DFT results

When the (11-20) surface of calcium silver gold arsenide (Ca<sub>2</sub>AgAuAs<sub>2</sub>) (P-6m2, hexagonal) (t<sub>film</sub> = 4.4 Å) is calculated with LDA (remark: doubtful: it includes the strain energy of another functional's geometry), the surface energy γ is 1.09 J/m2.
We ran HSEsol on ordered Hg<sub>0.25</sub>Cd<sub>0.75</sub>Te (Cm, monoclinic) and found that its calculated VBM–CBM gap is 0.89 eV. As measured, Hg0.25Cd0.75Te (alloy, F-43m) has an optical gap of 1.03 eV (film, electrodeposited, annealed at 300 C, optical absorption).
When a Zn-for-Al substitution (ZnAl) (site 1 of 2) in InGaAl2N4 (I-4) (sublattice concentration 1/8) is calculated with r2SCAN, the unit cell dimension a is 4.559 Å, the lattice constant c is 9.166 Å, the mean dopant-site bond length (CN = 4) is 2.010 Å and the atomic volume change ΔΩ/Ω<sub>0</sub> is 0.956 %.
When CaIrAlGa<sub>5</sub> intermetallic (P4mm, tetragonal) is calculated with PBEsol, the volume is 18.9 Å3/atom.
When Hf<sub>3</sub>Ti<sub>2</sub>C<sub>2</sub>N<sub>3</sub> (Imm2, orthorhombic) is calculated with PBEsol, the volume is 10.9 Å3/atom.
When Fe2Co3PdPt (Cm) is calculated with EAM (force field), the incompressibility is 177 GPa.
When B-site Br (Br<sub>B</sub>) in hexagonal niobium diboride (doped with 6.25% bromine) is calculated with SCAN, the density of electronic states g(E) within roughly 0.4 eV on either side of the Fermi level is 0.332 states/eV per atom.
When the (010) surface of potassium bromide (KBr<sub>2</sub>) (C2/m, monoclinic) (t<sub>film</sub> = 9.8 Å) is calculated with PBEsol, the electron affinity χ is 3.99 eV.
When titanium germanide (Ti<sub>5</sub>Ge<sub>3</sub>) (P6<sub>3</sub>/mcm, hexagonal) is calculated with HSE06, the density of electronic states g(E) within roughly 0.4 eV on either side of the Fermi level is 0.426 states/eV per atom.
We ran r2SCAN+D3(BJ)-ATM on the (100) surface of hafnium ruthenium silicide (HfRuSi) (Pnma, orthorhombic) (t<sub>film</sub> = 6.4 Å) and found that its surface energy γ is 3.01 J/m2.
We ran DSH on B-site C (C<sub>B</sub>) in Rb<sub>2</sub>B<sub>2</sub>Se<sub>7</sub> (P-1, triclinic) (site fraction 1/8) and found that its calculated largest energy gap near the Fermi level is 2.050 eV, its calculated electronic gap between occupied and empty levels is 2.050 eV, its total magnetization of the cell is 1 μ_B and its max. atomic spin moment m<sub>s</sub> is 0.343 μ_B.
When MoOI<sub>3</sub>Cl (Cm, monoclinic) is calculated with rev-vdW-DF2 (remark: doubtful: the cell and its end members may not have kept one structure), the ΔE<sub>mix</sub> vs. I4 MoOCl<sub>4</sub> and I4 MoOI<sub>4</sub> is 5.625 meV atom⁻¹.
When the (100) surface of YPd<sub>2</sub>Au<sub>8</sub> intermetallic (C2/m, monoclinic) (t<sub>film</sub> = 14.4 Å) is calculated with r2SCAN+rVV10+SOC, the work function Φ is 4.81 eV.
When a neutral Nb-on-Rh antisite in NbRhCoGa (I-4m2) (32-atom cell) is calculated with N12, the density of electronic states g(E) within roughly 0.4 eV on either side of the Fermi level is 0.664 states/eV per atom.
When Sr<sub>2</sub>PdAuZn<sub>2</sub> intermetallic (Pmc2<sub>1</sub>, orthorhombic) is calculated with PBEsol, the incompressibility is 60 GPa.
We ran PET-OMat-S (machine-learned potential) on Mn2Fe4CoNi4Pd (Pmm2) and found that its Hill shear modulus is 77.63 GPa, its aggregate Young's modulus Y (VRH) is 183.6 GPa, its maximum zone-centre vibrational frequency of the computational cell is 272.6 cm^-1, its ΔE<sub>mix</sub> vs. Pmm2 Mn<sub>2</sub>Fe<sub>4</sub>CoNi<sub>5</sub> and Pmm2 Mn<sub>2</sub>Fe<sub>4</sub>CoPd<sub>5</sub> is 12.15 meV atom⁻¹, its VRH Poisson's ratio is 0.183 and its isotropic aggregate V<sub>P</sub> is 4.749 km s⁻¹.
When sodium platinum selenide (Na<sub>2</sub>PtSe<sub>2</sub>) (Cmc2<sub>1</sub>, orthorhombic) is calculated with r2SCAN, the volume is 22.5 Å3/atom.
We ran PBEsol on the (100) surface of ZrMnGe (I4/mmm) (11.3 Å film) and found that its work function Φ is 4.19 eV.
When sodium platinum oxide (Na<sub>4</sub>PtO<sub>4</sub>) (I4/m, tetragonal) is calculated with r2SCAN, the volume is 13.0 Å3/atom.
When Co-site Cu (Cu<sub>Co</sub>) in TiCoNiZn intermetallic (I-4m2, tetragonal) (site fraction 1/8) is calculated with r2SCAN, the density of electronic states g(E) within roughly 0.4 eV on either side of the Fermi level is 0.598 states/eV per atom.
We ran SCAN on a neutral vacant Al site (Vac<sub>Al</sub>) (site 3 of 3) in GaAl<sub>5</sub>PAs<sub>5</sub> (R3, rhombohedral) (supercell size: 24 atoms, reference: pure elements) (remark: doubtful: it includes the strain energy of another functional's geometry) and found that its defect formation energy is 4.65 eV.
When WMo4S4Se6 (Cm) is calculated with r2SCAN (remark: doubtful), the electron effective mass is 0.66 m0.
When the (100) surface of SrTaIr<sub>2</sub>Al intermetallic (I-4m2, tetragonal) (t<sub>film</sub> = 6.3 Å) is calculated with PET-OMat-S (machine-learned potential), the surface energy γ is 1.44 J/m2.
When neutral Ta on the Mo site (Ta<sub>Mo</sub>) in titanium molybdenum tantalum sulfide (TiMo<sub>2</sub>TaS<sub>8</sub>) (P-6m2, hexagonal) (36-site supercell) is calculated with HSE06, the density of electronic states g(E) within roughly 0.4 eV on either side of the Fermi level is 0.253 states/eV per atom.
We ran HISS on Au-site Ga (Ga<sub>Au</sub>) in Hf<sub>5</sub>Co<sub>2</sub>Au intermetallic (I4/mcm, tetragonal) (site fraction 1/4) and found that its density of electronic states g(E) within roughly 0.4 eV on either side of the Fermi level is 0.610 states/eV per atom.
We ran PET-MAD-S 1.6 (machine-learned potential) on the (001) surface of SrGeSe<sub>3</sub> (C2/m, monoclinic) (t<sub>film</sub> = 14.1 Å) and found that its surface energy γ is 0.20 J/m2.
When SrCaNCl (R3m, rhombohedral) is calculated with PBEsol, the electron effective mass is 0.55 m0.
We ran HSEsol+SOC on Y<sub>8</sub>C<sub>2</sub>BiSb<sub>3</sub> (Amm2, orthorhombic) (remark: doubtful: it includes the strain energy of another functional's geometry) and found that its ΔE<sub>mix</sub> vs. I4/mmm Y<sub>4</sub>CSb<sub>2</sub> and I4/mmm Y<sub>4</sub>CBi<sub>2</sub> is 0.436 meV atom⁻¹.
When K substituting for Ba in BaLaF5 (C2/c) (1 in 6) is calculated with PBEsol (remark: doubtful: the moment doesn't fit the electron count, so bands are partly filled on this k-mesh), the total magnetization of the cell is 0.854 μ_B and the max. atomic spin moment m<sub>s</sub> is 0.049 μ_B.
We ran PBEsol on a neutral Ba vacancy (site 1 of 2) in Ba3CoTa2O9 (P-3m1) (30-atom cell, from the pure elements) and found that its defect formation energy is 6.67 eV.
When LaYAgCu intermetallic (P4mm, tetragonal) is calculated with HISS, the calculated VBM–CBM gap is 0.00 eV.
We ran rVV10 on KB<sub>3</sub>S<sub>5</sub> (P1, triclinic) and found that its calculated largest energy gap near the Fermi level is 2.522 eV and its calculated electronic gap between occupied and empty levels is 2.522 eV.